Simulation summary

crystal & symmetry & case & method & result \\
\hline
La6SnBi & P4/mmm & neutral La vacancy (next to 4 Bi and 8 La), 32-atom cell, from the pure elements & r²SCAN & formation energy 0.82 eV \\
Sr3SiO5 & I4/mcm & La substituting for Sr (10-fold site), 1 in 12 & r²SCAN & substitution energy 1.70 eV \\
Mg2NiGa3 & Cmcm, #63 & (010) surface plane, 8.5 Å thick layer & PBEsol & work function 3.94 eV \\
cubic PdSe2 & - & Cd atom occupying a Pd lattice site, site fraction 1/8 & PBEsol & density of states within about 0.4 eV of the Fermi level 0.548 states/eV per atom \\
Sc2Co3Pt & P63/mmc & neutral Sc vacancy, 36-atom cell & r²SCAN & density of states within about 0.4 eV of the Fermi level 0.713 states/eV per atom; spin polarisation near the Fermi level -40.12 %; net spin moment of the cell 21.42 μB; largest spin moment on one atom 1.603 μB \\
Co8Pt3 & C2/m & - & MEAM (force field) & shear modulus (Hill average) 69.19 GPa; Young's modulus (Hill average) 186.9 GPa; Poisson's ratio (Hill average) 0.351; longitudinal speed of sound in a polycrystal 4.877 km/s; transverse speed of sound in a polycrystal 2.338 km/s; elastic Debye temperature 336.3 K \\
ScRhCu2 & P4/mmm & Ru substituting for Rh, 1 in 8 & PET-OMat-S (machine-learned potential) & substitution energy 0.94 eV \\
Mg7CuO8 & P4/mmm, #123 & neutral Mg antisite on the Cu site, 64-atom supercell & HSE06 & density of states within about 0.4 eV of the Fermi level 0.055 states/eV per atom \\